r²SCAN on r²SCAN+rVV10 geometries predicts that a surface Ru atom (bonded to H and 9 Ru, and to C and Si of the adsorbate; 0.1 Å above the adsorbate-free surface's top heavy atom) beside reacted SiMe3(OEt) (split into C4H11OSi (on Ru) and CH3 (on Ru)) on clean Ru(0001) (coverage 0.99 per nm²) (remark: other products may be lower) has a ground-state Bader charge of Ru of 0.03 e and a QTAIM charge of Ru in the presence of the core hole, including the hole's charge of -0.23 e.